- vapor-phase conversion of TiCl₄ to Ti(N(CH₃)₂)Cl₃ by ligand exchange with SiH₃N(CH₃)₂ (byproduct SiH₃Cl): ωB97X-D3(BJ) entropy of the singlet transition state relative to the separated reactants at 298 K and 1 bar -192.1 J/(mol K), ZPE contribution to ΔH‡ relative to the separated reactants on the singlet surface 7.7 kJ/mol
- monoclinic (P21/c) ZrO2 with Sc on 6.25% of the cation sites and V on 6.25% of the cation sites, stress-free, one quasi-random Zr28Sc2V2O64 cell: r²SCAN+rVV10 (remark: not checked against measurements) shortest lattice parameter of the pseudocubic cell 5.105 Å, intermediate edge length of the pseudocubic cell 5.182 Å, longest pseudocubic lattice constant 5.327 Å
- the gas-phase dissociative electron attachment e⁻ + AlCl(NMe2) → Al(NMe2) + Cl⁻: PBE0-D3(BJ)//ωB97X-D3(BJ) (remark: not checked against measurements) thermodynamic threshold (T = 0 K) -0.09 eV
- pseudomorphic Co film on Ni(100): r²SCAN+rVV10 in-plane misfit strain with respect to fcc (100) of the same atomic volume (positive in tension) -0.4 %
- 2×1-reconstructed Si(001), otherwise H-terminated, reaction PH3(g) → PH2* + H* (dissociative adsorption) at the two atoms of one dimer (bare Si and bare Si), periodic surface cell, 2.36 nm²: transition-state theory on rev-vdW-DF2//r²SCAN+rVV10 (remark: r2SCAN+rVV10 missed its lab check on barriers) log10 of the gas-surface reaction rate in s⁻¹ per free site at a reactant gas pressure of 1 Torr and 600 °C 4.4, log10 of the gas-surface reaction rate in s⁻¹ per free site at a reactant gas pressure of 1 Torr and 800 °C 4.1, log10 of the gas-surface reaction rate in s⁻¹ per free site at a reactant gas pressure of 1 Torr and 1000 °C 3.9, lg(k/s⁻¹), adsorbed state → TS, at 400 °C 8.7, lg(k/s⁻¹), adsorbed state → TS, at 600 °C 9.6, lg(k/s⁻¹), adsorbed state → TS, at 800 °C 10.2
- CH2CHNH2 adsorbed on Si-terminated NiSi2(111): detailed balance with unit sticking on optB88-vdW//rev-vdW-DF2 (remark: the same calculation in rev-vdW-DF2 missed its lab check on binding energies) common logarithm of the desorption rate coefficient k_des in s⁻¹ at 200 °C 7.9, common logarithm of the desorption rate coefficient k_des in s⁻¹ at 300 °C 9.8, common logarithm of the desorption rate coefficient k_des in s⁻¹ at 400 °C 11.1
- unsupported 6-cation-layer HfO₂ (1̄11) slab cleaved from the monoclinic P21/c phase, barium doping in the outermost cation plane, 1 Ba in place of Hf plus 1 O vacancy per 44 Å², bare surfaces: r²SCAN+rVV10 (remark: not checked against measurements; the k-mesh can miss a band edge) E_vac − E_VBM at the surface closest to the dopants 4.93 eV, ionization potential on the side away from the dopants 6.85 eV, χ (dopant-side surface) 0.80 eV, electron affinity (E_vac − EC), far face 2.71 eV, calculated band gap (counting any surface states) 4.1 eV
- pristine Cu(111), MoO2Cl2 adsorbed on a full inhibitor layer of ethanol (bound by EtOH → C2H5O* + ½ H2; 4.7 per nm²), less one molecule per cell,, simulation cell cross-section 1.48 nm²: r²SCAN+rVV10 (remark: not checked against measurements; a better pose may have been missed; the inhibitors move aside, over an unknown barrier) adsorption energy for molecular (undissociated) adsorption, negative if favorable -1.88 eV
- electron-induced heterolysis NbO(NH₂)₃ → NbO(NH₂)₂⁺ + NH₂⁻ in the gas phase: r²SCAN-D4//ωB97X-D3(BJ) (remark: not checked against measurements; a structure keeps a stray imaginary mode) thermodynamic threshold (T = 0 K) 10.31 eV
- the aqueous cleavage of the Si-Si bond of SiH2(OH)-SiH2CH3 (a cluster model of carbon-doped silicon) by F⁻, 3 further explicit waters, etchant at 1 mol/L, associative path: ωB97M-V/SMD//B3LYP-D4 (remark: this method missed its lab check) ΔE_elec of the reactant complex vs. separated reactants -44.3 kJ/mol, electronic energy of intermediate 1 (adduct) referenced to the infinitely separated reactants -39.8 kJ/mol, Eel(TS2, Si–Si breaking) − Eel(separated reactants) 14.7 kJ/mol, Eel(INT2, bond cleaved, new group on the center) − Eel(separated reactants) 9.9 kJ/mol, electronic energy of TS3 (2 H transfers) relative to the separated reactants 26.2 kJ/mol, product complex (PC) electronic energy relative to infinitely separated reactants -133.9 kJ/mol
- oxygen vacancy (V_O) close to the interface between amorphous SiO₂ and amorphous InGaZnO₄ (model 2), 3.2 Å into the amorphous InGaZnO4 from interface 1, total charge +2, reaction: H in the O vacancy + H on a nearby anion → the vacancy + H2: HSE06 (remark: one path at one site in one model; may include a change elsewhere in the stack; the products have a lower arrangement; the end differs between HSE06 and r2SCAN; not checked against measurements) back-reaction barrier, Eb,rev 0.07 eV, reaction energy, ΔE 1.32 eV
- wurtzite ZnO (space group P63mc), interstitial P: HSE06 (remark: the guest may have taken a host atom's site) r_min(P–O), charge state q = +5 1.55 Å, r_min(P–O), charge state q = +4 1.55 Å